Task: estimate the harmonic transition-state theory on optB88-vdW//rev-vdW-DF2 result for the dissociation step *BH2OH → *BH2 + *OH on the (0001) facet of Ru (remark: the same calculation in rev-vdW-DF2 missed its lab check on barriers).
Answer: log10(k1/s⁻¹), forward step, T = 200 °C -0.5, log10(k1/s⁻¹), forward step, T = 300 °C 1.9, log10(k1/s⁻¹), forward step, T = 400 °C 3.6, common logarithm of the rate constant of the back reaction in s⁻¹ per site, at 300 °C and unit coverages 7.8 and common logarithm of the reaction probability per molecule striking the surface from the gas at 300 °C 0.0